Simulation summary

orthorhombic Ga₂AlP₃ (#36), Cmc21 ordering, 44% unlike pairs / MACE-MPA-0 (machine-learned potential) / E_form: -0.49 eV per atom
orthorhombic YErFe₂O₆ (#26) / PBE+U / E_form: -2.90 eV per atom
CsKSnCl6 (P4/nmm) / DFT-PBEsol / E_form: -1.55 eV per atom
orthorhombic RuNiSi₂ (#31) / DFT-r2SCAN / E_form: -0.60 eV per atom
tetragonal TiVO₄ (#119) / RPBE (remark: doubtful: it includes the strain energy of another functional's geometry) / E_form: -2.52 eV per atom
trigonal HfSi₃C₂Ge₂ (#156) / PET-OMat-S (machine-learned potential) / E_form: 0.16 eV per atom
trigonal HfW₄NbC₆ (#156) / PET-MAD-S 1.6 (machine-learned potential) / E_form: -0.16 eV per atom
trigonal InAl₂As₂Bi (#156) / r2SCAN+SOC / E_form: -0.28 eV per atom
tetragonal ZrTaPtZn (#99) / MACE-MPA-0 (machine-learned potential) / E_form: -0.36 eV per atom
orthorhombic ordered Hf₀.₂₅Zr₀.₇₅N (#65) / MS2 (remark: doubtful: it includes the strain energy of another functional's geometry) / E_form: -1.87 eV per atom
orthorhombic Ta₂IrCo₅ (#38) / DFT-PBEsol / E_form: -0.33 eV per atom
cubic WAg (#221) / DFT-r2SCAN / E_form: 1.29 eV per atom
trigonal NbZrTiN₃ (#156) / PET-OMat-S (machine-learned potential) / E_form: -1.49 eV per atom
monoclinic B₂Al₃As₄Sb (#8) / PBEsol+D3 (remark: doubtful: it includes the strain energy of another functional's geometry) / E_form: 0.04 eV per atom
trigonal ordered Cd₀.₅Hg₀.₅CuS₂ (#156) / PET-OMat-S (machine-learned potential) / E_form: -0.21 eV per atom
B11 ZrAg / rev-vdW-DF2 (remark: doubtful: it includes the strain energy of another functional's geometry) / E_form: -0.13 eV per atom